Calculated properties

Q: What does HSE06 give for TiNb$_2$NiSi$_4$ (titanium niobium nickel silicide) (Pm, monoclinic)?
A: The density of states within about 0.2 eV of the Fermi level is 0.245 states/eV per atom.